Computed values

1. GdAl23TiGe5O48 (P1): r2SCAN bulk modulus B 190 GPa